Calculated properties

| formula | space group | case | method | remark | result |
|---|---|---|---|---|---|
| monoclinic InCaF<sub>5</sub> | C2/c | Ca<sub>In</sub> defect | r2SCAN with HSE06 band edges | further charges may be stable | ZPL position for electron capture by a center of charge 0 4.07 eV; reorganization energy for electron capture by the q = 0 defect 2.13 eV; mean phonon energy ħω for electron capture at q = 0 35 meV; lower bound to the Huang-Rhys S factor for electron capture at a centre in charge state 0 60.3; classical barrier for nonradiative electron capture in the 0 charge state 0.44 eV; peak photon energy emitted if electron capture by the 0 charge state is radiative 1.94 eV |
| double perovskite ScCa<sub>2</sub>SbO<sub>6</sub> | - | Vac<sub>Sb</sub> defect | r2SCAN with HSE06 band edges | further charges may be stable | ZPL position for electron capture by a center of charge -1 3.18 eV; reorganization energy for electron capture by the q = -1 defect 3.08 eV; mean phonon energy ħω for electron capture at q = -1 47 meV; lower bound to the Huang-Rhys S factor for electron capture at a centre in charge state -1 66.1; classical barrier for nonradiative electron capture in the -1 charge state 0.00 eV |
| orthorhombic ZrCuNaS<sub>3</sub> | Cmcm | F<sub>S</sub> defect, at (0, 0.37, 0.56), Wyckoff 8f | r2SCAN with HSE06 band edges | further charges may be stable | unpaired-spin count for q = +1 0.00; unpaired-spin count for q = 0 1 |
| wolframite-type VInO<sub>4</sub> | - | Va<sub>V</sub> defect | r2SCAN with HSE06 band edges | further charges may be stable | (2+/3+) charge transition level above the VBM 0.57 eV; (2+/3+) charge transition level below the CBM 2.46 eV; (+/2+) charge transition level above the VBM 1.16 eV; (+/2+) charge transition level below the CBM 1.88 eV; (0/+) charge transition level above the VBM 1.16 eV; (0/+) charge transition level below the CBM 1.87 eV |
| Cu2O | Pn-3m | Li migration by the interstitial mechanism, cuprite, charge +1 | HSE06 hybrid DFT | - | ΔE<sub>m</sub> for 3D migration 0.04 eV |
| orthorhombic CrMnCuO<sub>4</sub> | Imma | (011)-oriented surface, a half-occupied layer of Mn termination above Cu, from the bulk band edges | HSE06 hybrid DFT | - | ionization energy 3.5 eV |
| monoclinic InMg<sub>2</sub>CuSe<sub>4</sub> | Cm | (001)-oriented surface, Cu termination above Se, from the bulk band edges | HSE06 hybrid DFT | - | electron affinity (EA) 4.0 eV |
| monoclinic NaYPO<sub>4</sub>F | C2/m | Na<sub>Y</sub> defect | r2SCAN with HSE06 band edges | further charges may be stable | ZPL position for electron capture by a center of charge -1 5.08 eV; reorganization energy for electron capture by the q = -1 defect 1.70 eV; mean phonon energy ħω for electron capture at q = -1 73 meV; lower bound to the Huang-Rhys S factor for electron capture at a centre in charge state -1 23.5; classical barrier for nonradiative electron capture in the -1 charge state 1.68 eV; peak photon energy emitted if electron capture by the -1 charge state is radiative 3.38 eV |
| tetragonal AlGaFe<sub>6</sub> | P4/mmm | (112)-oriented surface, AlGaFe6 termination above AlGaFe6 | r2SCAN meta-GGA | - | surface energy 2.1 J/m² |
| IrIn2 | Fddd | (001) surface, ending in half a plane of In over In | r2SCAN meta-GGA | - | surface energy 0.9 J/m² |
| cubic Sn<sub>4</sub>Zn<sub>3</sub>BaO<sub>12</sub> | Im-3 | Cr<sub>Sn</sub> defect | r2SCAN with HSE06 band edges | - | full width at half maximum of the emission band at 300 K for electron capture at charge +1 0.55 eV |
| rhombohedral Al<sub>2</sub>CaAs<sub>2</sub>O<sub>7</sub> | R32 | (10-14)-oriented surface, O termination above Al, O and O, from the bulk band edges | r2SCAN meta-GGA | - | ionization energy 6.3 eV |
| hexagonal Al<sub>3</sub>BC<sub>3</sub> | P6<sub>3</sub>cm | C<sub>i</sub> defect, at the chemical potential limit most favorable to the defect | r2SCAN with HSE06 band edges | - | defect formation energy with E<sub>F</sub> halfway between the VBM and CBM 4.58 eV |
| trigonal Mg<sub>2</sub>SeS | P3m1 | Vac<sub>Mg</sub> defect, 1a (0, 0, 0), allowed μ<sub>i</sub> giving the lowest defect ΔH<sub>f</sub> | r2SCAN with HSE06 band edges | - | defect formation energy with E<sub>F</sub> halfway between the VBM and CBM 1.86 eV |
| monoclinic UO<sub>5</sub>Se | P2<sub>1</sub>/m | (101)-oriented surface, 2 O termination above 2 O and O, from the bulk band edges | r2SCAN+rVV10 | - | electron affinity (EA) 5.4 eV |
| orthorhombic Li<sub>3</sub>P<sub>7</sub> | P2<sub>1</sub>2<sub>1</sub>2<sub>1</sub> | C<sub>P</sub> defect, 4a (0.03, 0.93, 0.23), allowed μ<sub>i</sub> giving the lowest defect ΔH<sub>f</sub> | r2SCAN with HSE06 band edges | - | defect formation energy with E<sub>F</sub> halfway between the VBM and CBM 1.93 eV |
| tetragonal AlZn<sub>2</sub>AgTe<sub>4</sub> | I-42m | Vac<sub>Al</sub> defect, at the chemical potential limit most favorable to the defect | r2SCAN+rVV10 with HSE06 band edges | further charges may be stable | defect formation energy of the -3 charge state for E<sub>F</sub> at the valence band edge 4.58 eV |
| xenotime-type EuAsO<sub>4</sub> | - | (100)-oriented surface, O termination above EuAsO<sub>2</sub> | r2SCAN meta-GGA | - | surface energy 0.6 J/m² |
| triclinic Gd<sub>2</sub>ZnS<sub>2</sub>O<sub>14</sub>Te<sub>2</sub> | P-1 | neutral Vac<sub>S</sub> defect, sulfur-rich environment | r2SCAN meta-GGA | - | unrelaxed defect formation energy 15.09 eV; change in total magnetization 0.0 Bohr magnetons |
| cubic Ba<sub>4</sub>O<sub>3</sub> | P-43m | H<sub>i</sub> defect | r2SCAN+rVV10 with HSE06 band edges | - | unpaired-spin count for q = +1 0.00; unpaired-spin count for q = 0 1; unpaired-spin count for q = -1 0.00 |
| orthorhombic Ba<sub>3</sub>BAsS<sub>7</sub> | Pnma | (001)-oriented surface, a half-occupied layer of S termination above As, from the bulk band edges | r2SCAN+rVV10 | - | electron affinity (EA) 4.1 eV |
| orthorhombic Ba<sub>5</sub>P<sub>9</sub> | Fdd2 | (100)-oriented surface, P termination above P, P and P | r2SCAN+rVV10 | - | surface energy 0.7 J/m² |
| monoclinic WTa<sub>2</sub>SeS<sub>5</sub> | Cm | - | r2SCAN+rVV10 | - | theoretical E<sub>g</sub> (monolayer) 0.00 eV |
| hexagonal Sc<sub>5</sub>Ge<sub>3</sub>S | P6<sub>3</sub>/mcm | (10-10)-oriented surface, Ge termination above Sc | r2SCAN meta-GGA | - | perpendicular relaxation of the outermost germanium atoms away from the slab's central plane -0.06 Å |